Task: estimate the r2SCAN-D4//PBE0-D3(BJ) result for the gas-phase reaction Co(MeCp)2 + HF → Co(MeCp)F + MeCpH (remark: not checked against measurements; a ground state's spin is unsure).
Answer: reaction enthalpy at 298 K 99.4 kJ/mol

Task: estimate the ωB97M(2)//PBE0-D3(BJ) result for the gas-phase reaction Al(iPr-amd)(CH3)2 → Al(iPr-amd)(CH3) + CH3 (iPr-amd: N,N'-diisopropylacetamidinate) (remark: not checked against measurements).
Answer: reaction enthalpy at 298 K 364.2 kJ/mol

Task: estimate the r2SCAN-D4//PBE0-D3(BJ) result for the gas-phase reaction SnBr4 + H2S → SnBr3(SH) + HBr (remark: not checked against measurements).
Answer: reaction enthalpy at 298 K 34.2 kJ/mol

Task: estimate the ωB97M(2)//PBE0-D3(BJ) result for the gas-phase reaction TaMe5 + H2S → TaMe4(SH) + CH4 (remark: not checked against measurements).
Answer: reaction enthalpy at 298 K -129.7 kJ/mol

Q: What does r2SCAN-D4//PBE0-D3(BJ) give for the gas-phase reaction SiMe2(OMe)2 → SiHMe2(OMe) + HCHO (remark: not checked against measurements)?
A: The reaction enthalpy at 298 K is 210.1 kJ/mol.

Task: estimate the PBE0-D3(BJ)//ωB97X-D3(BJ) result for the gas-phase abstraction Pt(MeCp)(CH3)3 + CH3 → Pt(cyclo[C(CH2)CHCHCHCH])(CH3)3 + CH4 (remark: the same calculation in ωB97M-V missed its lab check on transition metals' reaction enthalpies).
Answer: enthalpy of reaction at 298 K -56.4 kJ/mol

Q: What does r2SCAN-D4//ωB97X-D3(BJ) give for the gas-phase ligand exchange Pt(MeCp)(CH3)3 + AlH3 → PtH(CH3)3 + AlH2(MeCp) (remark: not checked against measurements; a species has a lower, rearranged form)?
A: The enthalpy of reaction at 298 K is 69.8 kJ/mol.

Q: What does CCSD(T)//PBE0-D3(BJ) give for the gas-phase reaction RuCl3 + NH3 → RuCl2(NH2) + HCl (remark: not checked against measurements; a ground state's spin is unsure; the program warned about an electronic state)?
A: The reaction enthalpy at 298 K is 9.8 kJ/mol.

Q: What does r2SCAN+rVV10//PBE0-D3(BJ) give for the gas-phase reaction Ru(C6H6)(chd) → Ru(C6H6) + chd (chd: 1,3-cyclohexadiene) (remark: not checked against measurements)?
A: The reaction enthalpy at 298 K is 366.0 kJ/mol.

Task: estimate the r2SCAN+rVV10//PBE0-D3(BJ) result for the gas-phase reaction RhCl(CO)2 → RhCl(CO) + CO (remark: not checked against measurements; spin-orbit coupling is treated only roughly).
Answer: reaction enthalpy at 298 K 224.0 kJ/mol

Task: estimate the r2SCAN-D4//ωB97X-D3(BJ) result for the protonolysis reaction In(CH3)3(g) + HCl(g) → In(CH3)2Cl(g) + CH4(g).
Answer: enthalpy of reaction at 298 K -171.5 kJ/mol

Q: What does r2SCAN+rVV10//PBE0-D3(BJ) give for the gas-phase reaction Sc(MeCp)3 → Sc(cyclo[C(CH2)CHCHCHCH])(MeCp) + MeCpH (MeCpH: 1-methylcyclopentadiene) (remark: not checked against measurements)?
A: The reaction enthalpy at 298 K is 198.3 kJ/mol.

Q: What does PBE0-D3(BJ)//ωB97X-D3(BJ) give for the gas-phase reaction RuCp2 + Si(NH2)4 → Ru(NHSi(NH2)3)Cp + CpH (second reactant: a molecular model of an amino group; surface modeled: silicon nitride) (remark: not checked against measurements; the new group bends back onto the metal, which a surface may not allow)?
A: The enthalpy of reaction at 298 K is 203.9 kJ/mol.

Task: estimate the ωB97M-V//PBE0-D3(BJ) result for the gas-phase reaction B(NEtMe)3 + H2S → B(NEtMe)2(SH) + HNEtMe (remark: not checked against measurements).
Answer: reaction enthalpy at 298 K 22.4 kJ/mol, ΔG_rxn at 298 K and 1 bar 10 kJ/mol, ΔG_rxn at 500 K and 1 bar 0.0 kJ/mol and ΔG_rxn at 700 K and 1 bar -10 kJ/mol

Q: What does r2SCAN-D4//PBE0-D3(BJ) give for the gas-phase reaction GaMe2(OtBu) → GaMe2(OH) + Me2C=CH2 (remark: not checked against measurements)?
A: The reaction enthalpy at 298 K is 58.8 kJ/mol.

Q: What does r2SCAN-D4//PBE0-D3(BJ) give for the gas-phase reaction BiH2(OtBu) → BiH2(OH) + Me2C=CH2 (remark: not checked against measurements)?
A: The reaction enthalpy at 298 K is 62.2 kJ/mol.

Q: What does ωB97M-V//PBE0-D3(BJ) give for the gas-phase reaction BHF2 → BF + HF (remark: not checked against measurements)?
A: The reaction enthalpy at 298 K is 355.1 kJ/mol.

Task: estimate the PBE0-D3(BJ) result for the gas-phase reaction HfCp(NMe2)3 + H2O → Hf(NMe2)3(OH) + CpH (remark: not checked against measurements).
Answer: reaction enthalpy at 298 K 19.8 kJ/mol and entropy change of the reaction at 298 K and 1 bar 59 J/(mol K)

Task: estimate the ωB97M(2)//PBE0-D3(BJ) result for the gas-phase reaction SiH3CH2CHCH2 → CH2CHCH2 + SiH3.
Answer: reaction enthalpy at 298 K 307.0 kJ/mol

Q: What does r2SCAN-D4//PBE0-D3(BJ) give for the gas-phase reaction W((CH3)3CN)2(N(CH3)2)2 → WH((CH3)3CN)2(N(CH3)2) + CH3NCH2 (remark: not checked against measurements)?
A: The reaction enthalpy at 298 K is 163.9 kJ/mol.

Task: estimate the CCSD(T)//PBE0-D3(BJ) result for the gas-phase reaction Ni(CH2CHCH2)2 → Ni(CH2CHCH2) + CH2CHCH2 (remark: not checked against measurements; a large T1 diagnostic; the program warned about an electronic state).
Answer: reaction enthalpy at 298 K 378.8 kJ/mol

Task: estimate the ωB97M(2)//PBE0-D3(BJ) result for the gas-phase reaction Al(iPr-amd)(CH3)2 → Al(CH3CH(CH3)NC(CH3)NCHCH3)(CH3)2 + CH3 (iPr-amd: N,N'-diisopropylacetamidinate) (remark: not checked against measurements).
Answer: reaction enthalpy at 298 K 332.6 kJ/mol

Q: What does ωB97M-V//ωB97X-D3(BJ) give for the gas-phase reaction MoOF4 + Si(NH2)4 → Mo(OSi(NH2)3)(NH2)F4 (second reactant: a molecular model of an amino group; surface modeled: silicon nitride) (remark: not checked against measurements)?
A: The enthalpy of reaction at 298 K is -30.2 kJ/mol, the ΔG_rxn (100 °C, 1 bar) is 29.3 kJ/mol, the ΔG_rxn (200 °C, 1 bar) is 46.0 kJ/mol, the ΔG_rxn (300 °C, 1 bar) is 62.7 kJ/mol and the ΔG_rxn (400 °C, 1 bar) is 79.3 kJ/mol.

Task: estimate the ωB97M-V//PBE0-D3(BJ) result for the gas-phase reaction Sn(iPr)Cl3 → SnHCl3 + propene (remark: not checked against measurements).
Answer: reaction enthalpy at 298 K 122.1 kJ/mol, ΔG_rxn at 298 K and 1 bar 73 kJ/mol, ΔG_rxn at 500 K and 1 bar 38 kJ/mol and ΔG_rxn at 700 K and 1 bar 2 kJ/mol

Task: estimate the PBE0-D3(BJ)//ωB97X-D3(BJ) result for the gas-phase abstraction Ir(EtCp)(cod) + H → Ir(cyclo[C(CHCH3)CHCHCHCH])(cod) + H2 (cod: 1,5-cyclooctadiene) (remark: the same calculation in ωB97M-V missed its lab check on transition metals' reaction enthalpies).
Answer: enthalpy of reaction at 298 K -58.1 kJ/mol

Task: estimate the CCSD(T)//PBE0-D3(BJ) result for the gas-phase reaction Se(OiPr)2 + NH3 → Se(NH2)(OiPr) + iPrOH (remark: not checked against measurements).
Answer: reaction enthalpy at 298 K 1.7 kJ/mol

Q: What does ωB97M-V//PBE0-D3(BJ) give for the gas-phase reaction As(NMe2)3 → AsH(NMe2)2 + MeN=CH2 (remark: not checked against measurements)?
A: The reaction enthalpy at 298 K is 101.5 kJ/mol, the ΔG_rxn at 298 K and 1 bar is 48 kJ/mol, the ΔG_rxn at 500 K and 1 bar is 10 kJ/mol and the ΔG_rxn at 700 K and 1 bar is -26 kJ/mol.

Q: What does ωB97M-V//PBE0-D3(BJ) give for the gas-phase reaction AlH2(iPr-amd) → AlH2(CH3) + CH3CH(CH3)NC(CH3)NCHCH3 (iPr-amd: N,N'-diisopropylacetamidinate) (remark: this method missed its lab check)?
A: The reaction enthalpy at 298 K is 270.8 kJ/mol.

Task: estimate the rev-vdW-DF2//PBE0-D3(BJ) result for the gas-phase reaction Si(CH3)3(N(C(CH3)(NCH3))(CH3)) → CH3NC(CH3)NCH2 + SiH(CH3)3 (remark: not checked against measurements).
Answer: reaction enthalpy at 298 K 164.4 kJ/mol

Q: What does r2SCAN-D4//PBE0-D3(BJ) give for the gas-phase reaction Hf(MeCp)2Me(OMe) + H2O → Hf(MeCp)Me(OH)(OMe) + MeCpH (remark: not checked against measurements)?
A: The reaction enthalpy at 298 K is 0.9 kJ/mol.

Task: estimate the ωB97M-V//PBE0-D3(BJ) result for the gas-phase reaction SiH3(NiPr2) + HF → SiH3F + HNiPr2 (remark: not checked against measurements).
Answer: reaction enthalpy at 298 K -86.1 kJ/mol, ΔG_rxn at 298 K and 1 bar -92 kJ/mol, ΔG_rxn at 500 K and 1 bar -96 kJ/mol and ΔG_rxn at 700 K and 1 bar -99 kJ/mol

Task: estimate the ωB97M(2)//PBE0-D3(BJ) result for the gas-phase reaction Sc(Me-amd)3 → ScH(Me-amd)2 + CH3NC(CH3)NCH2 (Me-amd: N,N'-dimethylacetamidinate) (remark: not checked against measurements).
Answer: reaction enthalpy at 298 K 322.3 kJ/mol